First-principles data

intermetallic La2PdAg2Bi4 (P4mm)
functional: r2SCAN+rVV10
average volume per atom: 26.7 Å³ per atom

intermetallic Be2Bi3 (P-3m1), non-spin-polarized
functional: r2SCAN+rVV10
average volume per atom: 24.8 Å³ per atom

As4Sb2Zn3 (P21/c)
functional: r2SCAN+rVV10
average volume per atom: 25.4 Å³ per atom

GeMgP4Sr3 (P21/c)
functional: r2SCAN
average volume per atom: 25.8 Å³ per atom

ZnSnSiO5 (P1)
functional: r2SCAN+rVV10
average volume per atom: 11.1 Å³ per atom

CuSc3O6 (Ia-3)
functional: r2SCAN
average volume per atom: 11.4 Å³ per atom

HfSbSe6Si (P21/c), non-spin-polarized
functional: r2SCAN+rVV10
average volume per atom: 26.2 Å³ per atom

platinum rhodium selenide (PtRh2Se5) (P-1)
functional: r2SCAN+rVV10
average volume per atom: 19.2 Å³ per atom

niobium molybdenum oxide (Nb2MoO6) (Pbcn)
functional: r2SCAN
average volume per atom: 11.4 Å³ per atom

zirconium niobium ruthenium boride (Zr3NbRu4B8) (Pm)
functional: r2SCAN
average volume per atom: 11.3 Å³ per atom

potassium silver iron fluoride (KAg4Fe3F14) (R-3m)
functional: r2SCAN
average volume per atom: 14.4 Å³ per atom

lithium nickel cobalt oxide (Li10Ni7Co3O20) (C2/m)
functional: r2SCAN+U
average volume per atom: 8.3 Å³ per atom

intermetallic Zr2Re3Os (P63/mmc)
functional: r2SCAN
average volume per atom: 17.2 Å³ per atom

bismuth tantalum selenide (BiTaSe4) (P-1)
functional: r2SCAN+rVV10
average volume per atom: 26.9 Å³ per atom

bismuth indium telluride (BiInTe3) (R-3m)
functional: r2SCAN+rVV10
average volume per atom: 32.9 Å³ per atom

yttrium vanadium oxide (Y5V2O12) (P-1)
functional: r2SCAN+U
average volume per atom: 12.7 Å³ per atom

lanthanum cobalt arsenide (LaCo2As3) (Pmmn)
functional: r2SCAN+rVV10
average volume per atom: 17.5 Å³ per atom

MgNb2N4 (Fd-3m)
functional: r2SCAN
average volume per atom: 12.2 Å³ per atom

Ag5NOPSb (P1)
functional: r2SCAN+rVV10
average volume per atom: 17.5 Å³ per atom

gallium tin oxide (Ga2Sn2O5) (Pbcn)
functional: r2SCAN
average volume per atom: 14.3 Å³ per atom

molybdenum cobalt palladium phosphide (MoCoPd3P5) (P21)
functional: r2SCAN+rVV10
average volume per atom: 14.3 Å³ per atom

ErCoGe (P-62m)
functional: r2SCAN
average volume per atom: 17.6 Å³ per atom

YNi2Au3 (P-3m1)
functional: r2SCAN
average volume per atom: 16.8 Å³ per atom

Ir2O3F (P-1)
functional: r2SCAN
average volume per atom: 11.0 Å³ per atom